Computed values

6-layer stack of BN in Ab Ca Ab Bc Ca Ab stacking, stacking listed bottom to top, anions in uppercase | optB86b-vdW (remark: not checked against measurements; this method probably binds layers somewhat too strongly) | interlayer adhesion energy per interface 25.66 meV Å⁻²
parallel bilayer of MoSi$_2$N$_4$ sliding from AbBcBbA BcCaCcB to AbBcBbA CaAbAaC stacking, strain: -4% biaxial, stacking order: bottom → top, anions: uppercase | LDA (remark: not checked against measurements; the LDA lacks long-range dispersion) | layer-layer binding energy 8.19 meV Å⁻²